{"formula": "C", "sg": "Fd-3m", "case": "Cu on C's site, charge -1, spin 1, about C2v symmetry, nucleus: C with 4 C at 1.53 to 1.55 Å, 3.97 Å from the atom with the most spin, mean of 4 alike", "xc": "HSE", "isotropic ¹³C hyperfine coupling a [MHz]": 12.4, "axial ¹³C hyperfine coupling b (A∥ = a + 2b) [MHz]": 1.74, "net spin on the atom (in its Voronoi cell) [electrons]": 0.025, "net s spin on the atom (in its PAW sphere) [electrons]": 0.004, "net p spin on the atom (in its PAW sphere) [electrons]": 0.016}
{"formula": "β-silicon carbide", "case": "interstitial hydrogen atom, 3C polytype, charge 0, spin 1/2, about Cs symmetry, nucleus: C with 4 Si at 1.89 Å, 5.11 Å from the atom with the most spin", "xc": "HSE", "remark": "this charge is never the stable one; the cell is far too small for this state", "isotropic ¹³C hyperfine coupling a [MHz]": 20.0, "axial ¹³C hyperfine coupling b (A∥ = a + 2b) [MHz]": 0.06, "net spin on the atom (in its Voronoi cell) [electrons]": 0.003, "net s spin on the atom (in its PAW sphere) [electrons]": 0.003}